First-principles data

DFT-r2SCAN gives an O atom (bonded to 1 In and 3 Zn at 1.96 to 2.17 Å) in InGaZnO₄ in the amorphous state (no defects, quench #6) (remark: such values missed their lab check; a learned potential made the glass) a quadrupole coupling C_Q of ¹⁷O of -1.27 MHz and a field-gradient asymmetry η of 0.87.